With DFT-PBEsol, we obtain for GaAl₂B₂P₅ [#160] a directionally averaged hole effective mass (harmonic mean) of 0.354 m_0, a Hill-averaged shear modulus GH of 61.88 GPa, an aggregate Young's modulus Y (VRH) of 154.8 GPa, a C11 of 184.2 GPa and a C12 of 53.74 GPa.
With DFT (LDA), we obtain for PbZn₃S₂Se₂ [#6] a cell volume per atom of 22.8 Å³/atom.
With PET-OMAD-S (machine-learned potential), we obtain for CdGe₂Sn₃Se₆ [#12] an enthalpy of formation of -0.36 eV/atom.
Calculations on Sr2AgAuAsPO8 [Amm2] with r2SCAN+D3(BJ) yield a directionally averaged hole effective mass (harmonic mean) of 1.670 m_0, a highest Γ-point phonon frequency of the simulation cell of 1001 cm-1 and an energy relative to the composition-weighted average of Sr₂Ag₂AsPO₈ and Sr₂Au₂AsPO₈ in their Amm2 forms of 6.812 meV per atom.
With hybrid DFT (HSE06), we obtain for YSn₂N₃ [#139] a calculated bandgap of 0.00 eV.
With DFT-PBEsol, we obtain for Ga₄P₃As [#166] (same cell size and shape as In₄P₃As) a minimum optical phonon frequency ω_min at the Γ point (imaginary modes negative) of -100.9 cm-1.
Calculations on CaIrRuSn₂ [#119] with DFT-PBEsol yield an enthalpy of formation of -0.28 eV/atom.
With GW (G₀W₀@r2SCAN), we obtain for Rb₂AuH₅ [#107] (+3.6% (001) biaxial strain, out-of-plane dimension fixed) a calculated minimum direct band gap of 3.842 eV.
Calculations on K₃AgO₂ [#72] with DFT (r2SCAN) yield a minimum optical phonon frequency ω_min at the Γ point (imaginary modes negative) of 62.65 cm-1, an orientationally averaged electronic relative permittivity εr,∞ of 3.413 and an orientationally averaged refractive index in the long-wavelength limit of 1.848.
With r2SCANh, we obtain for CsAuMnTe₂ [#67] (remark: not the ground state) a calculated bandgap of 2.19 eV.
Calculations on Pt₂AuCu [#99] with DFT (r2SCAN) (remark: doubtful: the average over energy may be far from the value at the Fermi level itself, and can even change the other way) yield a DOS near EF (about ±0.2 eV) of 0.795 states/eV per atom and a mean Fermi velocity ⟨vF⟩ of 4.436 10⁵ m/s.
With hybrid DFT (HSE06), we obtain for NbCoCuAl [#216] a calculated minimum direct band gap of 1.076 eV.